Si-I, N-As pair (N_{i}–As_{Si}), charge 0, Cs symmetry, local vibrational mode: the highest of 3; r²SCAN; harmonic wavenumber: 1005 cm-1; harmonic wavenumber (64-site cell, one k-point): 1009 cm-1; harmonic wavenumber (¹⁵N in place of ¹⁴N at the defect's N): 978 cm-1